DFT results

step HCl* + O* → OH* + Cl* on the (111) facet of Mo by harmonic transition-state theory on rev-vdW-DF2 (remark: this method missed its lab check on barriers; no saddle, as the path falls straight to the products; a reactant or product has no intact minimum) -> log10 of the backward rate constant in s⁻¹ (300 °C, per site at unit coverages) -0.9
SiHOC(CH3)(CHC(CH3)(O))* → SiH* + acac* on Rh(211), acac: acetylacetonate by harmonic transition-state theory on rev-vdW-DF2 (remark: this method missed its lab check on barriers) -> log10 of the backward rate constant in s⁻¹ (300 °C, per site at unit coverages) 6.5